First-principles data

With DSH, we obtain for orthorhombic Ba2InGaO5 (barium indium gallium oxide) [Ima2, orthorhombic] a computed bandgap of 4.2 eV.

Calculations on rhombohedral SbCoF6 [R-3, rhombohedral] with r2SCAN (remark: doubtful: the run may have ended in a false, metastable or unconverged electronic or spin state) yield a density of electronic states g(E) within roughly 0.2 eV on either side of the Fermi level of 0.583 states/eV per atom and a spin polarization near the Fermi level of -61.98 %.